Simulation summary

mullite-type Bi2Al4O9, -1% biaxial strain parallel to (001) / PBE+D3(BJ) / theoretical band gap E_g 2.66 eV
Ga3N2As in No. 119, -1.5% biaxial strain parallel to (100) / DFT-PBE / density of states within about 0.2 eV of the Fermi energy 0.082 states/eV per atom / total energy per atom referenced to zero strain 4.696 meV/atom / avg. in-plane stress (+ = tension) -3.246 GPa
Fe3Co3Ni2 in No. 47, pressurized to 6 GPa / DFT-r2SCAN / magnetic moment 1.82 μ_B/atom
Hf3ZrSe8 in No. 38 / DFT-PBEsol / density ρ 7.575 g cm⁻³ / average nearest-neighbor distance 2.650 Å / unit-cell parameter a 4.569 Å / lattice parameter b 9.110 Å / lattice parameter c 13.26 Å / average distance from the Se site to the atoms in its nearest-neighbour shell 2.845 Å
Mo2S3Te in No. 44 / PBE+D3(BJ) / mean atomic volume 19.2 Å³/atom
TiSiO4 in No. 113 / DFT-PBE (remark: doubtful) / lowest optical-branch frequency at the BZ center (negative for an imaginary mode) -72.68 1/cm
YTe2I2, sheet / PET-OMat-S (machine-learned potential) / lowest optical-branch frequency at the BZ center (negative for an imaginary mode) 19.51 1/cm
Fe3Al3Te4O4 in No. 160 / DFT-PBE / mean atomic volume 18.0 Å³/atom
Ru3Rh in No. 221, +1% biaxial strain parallel to (110) / DFT-PBEsol / density ρ 12.41 g cm⁻³ / average nearest-neighbor distance 2.651 Å / shortest Ru nearest-neighbour distance 2.651 Å / longest Ru bond length in the first coordination shell 2.692 Å / relative change in the (110) interplanar spacing -0.526 %
ZrMo3N4 in No. 164 / DFT-PBEsol / ΔH_f -0.80 eV per atom
TiCoGe in P-62m, -0.75% biaxial strain in the (0001) plane / MACE-MPA-0 (machine-learned potential) / total energy per atom referenced to zero strain 0.967 meV/atom / avg. in-plane stress (+ = tension) -1.524 GPa
cubic SrHfO3 in No. 221, pressurized to 8 GPa / rSCAN / lowest optical-branch frequency at the BZ center (negative for an imaginary mode) 64.88 1/cm
HfPtS2Se2 in No. 10 / rev-vdW-DF2 / theoretical E_g (direct) 0.694 eV
epsilon-FeSi in P213 / DFT-PBE / lowest optical-branch frequency at the BZ center (negative for an imaginary mode) 210.0 1/cm
InTe, sheet, +2% biaxial strain in its plane / DFT (LDA) / lowest optical-branch frequency at the BZ center (negative for an imaginary mode) 31.50 1/cm
TaMoCo6 in P4/mmm / DFT-PBEsol / density of states within about 0.2 eV of the Fermi energy 0.933 states/eV per atom
TaSiCSn in No. 156 / rVV10 / ΔH_f 0.58 eV per atom
Pb2Bi2O5 in P21/c / DFT-PBEsol / ΔH_f -1.08 eV per atom
Ge3As4 in No. 220, -0.8% biaxial strain parallel to (001) / SevenNet-l3i5+D3(BJ) (machine-learned potential) / mean atomic volume 21.8 Å³/atom
ScInN2 in No. 141 / WC / electron band mass 0.21 m_0
TaNbN2 in Pmm2, +1.5% shear strain between [100] and [001] / DFT-PBEsol / density of states within about 0.2 eV of the Fermi energy 0.068 states/eV per atom / total energy per atom referenced to zero strain 1.844 meV/atom / σ_shear 3.704 GPa
MgMnO3 in I4/mcm / DFT-PBEsol / lowest optical-branch frequency at the BZ center (negative for an imaginary mode) -262.1 1/cm
Fe4Co3Pt in No. 123 / EAM (force field) (remark: doubtful: it relaxed to a cell whose proportions differ from the given one's by over 8%) / incompressibility 218 GPa
4H-SiC, (0001) in-plane biaxial strain of +2%, no out-of-plane cell relaxation / GFN1-xTB (tight binding) / hole effective mass (harmonic mean over directions) 0.878 m_0 / total energy per atom referenced to zero strain 14.09 meV/atom / avg. in-plane stress (+ = tension) 9.573 GPa; vs experiment: unstrained SiC (4H, P63mc): hole mass 1 m_e (300 K)